Computed values

U (Cmcm)
functional: HSE06
DOS within ~0.2 eV of EF: 1.332 states/eV per atom
mean Fermi speed: 4.290 10⁵ m/s